When Na<sub>5</sub>LiFe<sub>2</sub>(CO<sub>3</sub>)<sub>2</sub>(PO<sub>4</sub>)<sub>2</sub> (#6) is calculated with r2SCAN+U, the electron effective mass along the b axis is 7.5 m_0, the effective electron mass at 3° to the a* axis is 8.7 m_0 and the electron effective mass at 3° from the c axis is 14 m_0. When Tl<sub>3</sub>Nd<sub>3</sub>NpS<sub>8</sub> (#166) is calculated with r2SCAN+rVV10, the conduction-band effective mass parallel to the ab plane is 2.8 m_0. When CsIn(HPO4)2 (P-1) is calculated with r²SCAN, the conduction-band effective mass 19° off the ac-plane normal is 0.47 m_0, the electron effective mass at 18° from [1−1−1] is 0.51 m_0 and the electron m* at 13° relative to the a axis is 0.60 m_0. When C<sub>12</sub>H<sub>12</sub>CoN<sub>10</sub>O<sub>2</sub> (#41) is calculated with r2SCAN+rVV10, the electron effective mass along the b axis is 5.0 m_0, the electron effective mass along [100] is 7.6 m_0 and the m<sub>e</sub>*[001] is 38 m_0. When Pb<sub>2</sub>PaCl<sub>8</sub> (#12) is calculated with r2SCAN+rVV10, the electron effective mass along the b axis is 23 m_0. We ran r2SCAN+rVV10 on thallium gallium telluride (#140) and found that its conduction-band effective mass parallel to the ab plane is 0.21 m_0 and its m<sub>e</sub>*[001] is 0.16 m_0. We ran r2SCAN+U+rVV10 on Cs<sub>2</sub>RbTiCl<sub>6</sub> (#12) and found that its electron effective mass at 4° from [10−1] is 3.6 m_0, its electron effective mass at 22° from [101] is 5.4 m_0 and its electron effective mass along the b axis is 19 m_0. We ran r2SCAN+rVV10 on K<sub>4</sub>CuP<sub>2</sub>S<sub>8</sub> (#2) and found that its electron effective mass at 2° from [01−1] is 9.5 m_0 and its effective electron mass at 2° to the a* axis is 50 m_0. When Ca<sub>4</sub>Zn<sub>3</sub>FeSi<sub>8</sub>O<sub>24</sub> (#1) is calculated with r2SCAN+U, the electron effective mass at 21° from [1−11] is 0.42 m_0, the electron effective mass at 20° from [111] is 0.43 m_0 and the electron m* at 28° relative to the a axis is 0.45 m_0. We ran r2SCAN+rVV10 on C<sub>7</sub>H<sub>14</sub>BrNO (#2) and found that its conduction-band effective mass 11° off the ac-plane normal is 3.3 m_0, its electron effective mass at 10° from [101] is 7.0 m_0 and its electron effective mass at 15° from [10−1] is 12 m_0. We ran r²SCAN on ZnIrTaO<sub>6</sub> (#102) and found that its conduction-band effective mass parallel to the ab plane is 2.7 m_0. We ran r2SCAN+U on BaSr<sub>2</sub>Cr<sub>2</sub>O<sub>8</sub> (#5) and found that its electron effective mass along [100] is 5.8 m_0, its electron effective mass along the b axis is 11 m_0 and its effective electron mass along c* is 13 m_0. We ran r2SCAN+U+rVV10 on KCoFe2Br8 (P1) and found that its electron effective mass at 7° from [1−10] is 2.8 m_0 and its electron effective mass at 7° from [110] is 15 m_0. We ran r2SCAN+U on CsMnInF<sub>6</sub> (#74) and found that its electron effective mass along the b axis is 0.57 m_0, its electron effective mass along [100] is 0.62 m_0 and its m<sub>e</sub>*[001] is 0.64 m_0. When Cs2Li2PaS4 (C2/m) is calculated with r2SCAN+rVV10, the electron effective mass at 2° from the c axis is 2.0 m_0, the electron effective mass along the b axis is 5.9 m_0 and the effective electron mass at 2° to the a* axis is 40 m_0. We ran r²SCAN on SrTi<sub>4</sub>N<sub>6</sub> (#63) and found that its electron effective mass along [100] is 0.67 m_0, its m<sub>e</sub>*[001] is 2.6 m_0 and its electron effective mass along the b axis is 3.5 m_0.